Calculated properties

Formula	Space group	System	Theory	Remark	Highest zone-center phonon frequency [cm-1]
Os4Al3Si	P4/mmm	on the lattice of Fe4Al3Si	PBEsol	without LO-TO splitting	500